Formula & Symmetry & Case & Theory & r²SCAN adhesion energy per unit area on copper (111) [J/m^2] & Wetting ratio with the copper (111) surface calculated using the r²SCAN meta-GGA \\
\hline
Ti$_{8}$VReOs$_{2}$B$_{12}$ & P2/m & partner: Cu(111) & r²SCAN & 3.57 & 1.14 \\